Ag2CoAl (Fm-3m); r²SCAN+rVV10; density of states N(E) averaged over approximately EF ± 0.2 eV: 1.308 states/eV per atom; average Fermi velocity: 2.377 10⁵ m/s; spin polarization near the Fermi level: -78.39 %; highest spin moment of any atom: 1.740 Bohr magnetons
FeTe (P63/mmc); DFT-PBEsol; density of states N(E) averaged over approximately EF ± 0.2 eV: 0.852 states/eV per atom; average Fermi velocity: 3.353 10⁵ m/s; spin polarization near the Fermi level: -6.92 %; highest spin moment of any atom: 1.488 Bohr magnetons [lab value: FeTe (P4/nmm): ordered moment = 2 μB (for Fe, approximate value, slight excess Fe, neutron diffraction)]
ordered TaSi0.5Ge0.5 (Immm); LAK; density of states N(E) averaged over approximately EF ± 0.2 eV: 0.413 states/eV per atom; average Fermi velocity: 7.435 10⁵ m/s
Cr2AsBr2I (Pmm2), on the lattice of Cr2PBr2I; r²SCAN+rVV10; density of states N(E) averaged over approximately EF ± 0.2 eV: 0.305 states/eV per atom; spin polarization near the Fermi level: 84.52 %; highest spin moment of any atom: 3.353 Bohr magnetons
AgIn2 (I4/mmm); DFT-PBE; density of states N(E) averaged over approximately EF ± 0.2 eV: 0.448 states/eV per atom; average Fermi velocity: 10.72 10⁵ m/s
Mn3Sn (P6_3/mmc), no spin; DFT-PBEsol; density of states N(E) averaged over approximately EF ± 0.2 eV: 2.444 states/eV per atom; total energy relative to the ferromagnetically initialized calculation: 208.3 meV per Mn atom
Sn3Ge2C (Imm2); DFT-PBE; density of states N(E) averaged over approximately EF ± 0.2 eV: 0.111 states/eV per atom
NbN (F-43m), on the lattice of HfN; DFT (LDA); density of states N(E) averaged over approximately EF ± 0.2 eV: 0.743 states/eV per atom
hcp Zr; revPBE; density of states N(E) averaged over approximately EF ± 0.2 eV: 1.003 states/eV per atom; average Fermi velocity: 3.373 10⁵ m/s
HfTiSe2Te2 (P3m1), -0.5% biaxial strain in the (0001) plane; rev-vdW-DF2 (remark: doubtful); density of states N(E) averaged over approximately EF ± 0.2 eV: 0.290 states/eV per atom
Ti2AgCu (P4mm); SCAN; density of states N(E) averaged over approximately EF ± 0.2 eV: 0.553 states/eV per atom; average Fermi velocity: 3.833 10⁵ m/s
Pt2Ni2SiGe3 (Pm); DFT-PBE; density of states N(E) averaged over approximately EF ± 0.2 eV: 0.393 states/eV per atom
CoNi3Ag2Sn2 (Pm); DFT (r2SCAN); density of states N(E) averaged over approximately EF ± 0.2 eV: 0.562 states/eV per atom; spin polarization near the Fermi level: -24.67 %; highest spin moment of any atom: 1.833 Bohr magnetons
ordered Cu2Sb0.5As0.5 (P4mm), +1.5% biaxial strain in the (001) plane; PBE+D3(BJ); density of states N(E) averaged over approximately EF ± 0.2 eV: 0.340 states/eV per atom
LiMgPtSn (F-43m); vdW-DF-cx; density of states N(E) averaged over approximately EF ± 0.2 eV: 0.273 states/eV per atom; average Fermi velocity: 9.682 10⁵ m/s; G_VRH: 42.33 GPa; Young's modulus E in the Hill approximation: 109.5 GPa; C11: 114.7 GPa; C12: 74.96 GPa
SnSi3Ge4 (P3m1); GFN1-xTB (tight binding); density of states N(E) averaged over approximately EF ± 0.2 eV: 0.071 states/eV per atom
VTaNb2N4 (P3m1); DFT (r2SCAN); density of states N(E) averaged over approximately EF ± 0.2 eV: 0.093 states/eV per atom
Al4C2Ge (R3m), at 4 GPa; revTPSS; density of states N(E) averaged over approximately EF ± 0.2 eV: 0.266 states/eV per atom
TiMoN2 (P-6m2), +0.5% uniaxial strain along [0001]; DFT (LDA); density of states N(E) averaged over approximately EF ± 0.2 eV: 0.460 states/eV per atom
RhIrO4 (Cmmm), +0.8% uniaxial strain along [001]; DFT-PBEsol; density of states N(E) averaged over approximately EF ± 0.2 eV: 0.507 states/eV per atom; energy difference ΔE with respect to the unstrained lattice: 0.984 meV atom⁻¹; tension-positive uniaxial stress: 3.793 GPa
Ag2SeP (R-3m); DFT-PBE; density of states N(E) averaged over approximately EF ± 0.2 eV: 0.539 states/eV per atom; average Fermi velocity: 6.740 10⁵ m/s
fluorite-type CoSi2 (Fm-3m), +2% uniaxial strain along [111], other dimensions held; DFT-PBE; density of states N(E) averaged over approximately EF ± 0.2 eV: 0.363 states/eV per atom; average Fermi velocity: 7.130 10⁵ m/s; energy difference ΔE with respect to the unstrained lattice: 4.467 meV atom⁻¹; tension-positive uniaxial stress: 5.519 GPa
CuGaSe2 (P3m1); DFT (LDA); density of states N(E) averaged over approximately EF ± 0.2 eV: 0.207 states/eV per atom; average Fermi velocity: 2.476 10⁵ m/s
HfVN2 (P4/mmm), on the lattice of HfNbN2; DFT-PBEsol; density of states N(E) averaged over approximately EF ± 0.2 eV: 0.766 states/eV per atom; average Fermi velocity: 3.608 10⁵ m/s; spin polarization near the Fermi level: 48.32 %; highest spin moment of any atom: 1.211 Bohr magnetons